Crystal & Case & Theory & Remark & Equilibrium charge state over the entire bandgap of amorphous Si$_3$N$_4$ [e] \\
\hline
N dangling bond (backed by two Si) with added H near the interface of SiO2 on Si3N4 (model 2) & 1.2 Å into the a-Si$_3$N$_4$ from interface 2 & TASK & one site in one model; shallow levels aren't counted; a lower structure may be missing & 0.00 \\